compound  space group  system  theory  remark  result
La3AuCu2  P4/mmm  -  PET-OMAD-S (machine-learned potential)  -  formation energy from the elements -0.43 eV per atom
BaMgO2  P4/nmm  -  GGA-PBEsol  -  volume per atom 14.9 A^3/atom
Au3SF2  Immm  -  optB88-vdW  -  electronic density of states near the Fermi level (within about 0.4 eV) 0.249 states/eV per atom
Ba2NF  R-3m  under biaxial strain of +0.8% in the (0001) plane  r²SCAN  doubtful  average ε∞ 4.827; long-wavelength index of refraction (isotropic average) 2.197
LiHTe  Ama2  -  r²SCAN  doubtful: two programs disagree under PBEsol  electron effective mass m* 0.57 m0
Ru2AgCu3  Amm2  at p = 6 GPa  AM05  -  electronic density of states near the Fermi level (within about 0.2 eV) 1.190 states/eV per atom
Ca2AuPd  P4/mmm  -  r²SCAN  -  incompressibility 58 GPa
TiSnS2Se2  Pm  at 4 GPa  DFT-LDA  -  electronic density of states near the Fermi level (within about 0.2 eV) 0.283 states/eV per atom
GaSnO3  P-31m  -  GGA-PBEsol  without LO-TO splitting  ω_max(Γ) 652 cm^-1
MgNi3S4  P-43m  [001], [110] shear strain component = +1.5%  HSE  -  calculated VBM–CBM gap 0.00 eV
ZnC4H4O4  C2  -  GGA-PBEsol  -  softest optical mode frequency at q = 0 (negative if unstable) 95.10 cm^-1; average ε∞ 2.525; long-wavelength index of refraction (isotropic average) 1.589
InS  Pnnm  -  r²SCAN  -  low-frequency dielectric constant 13.6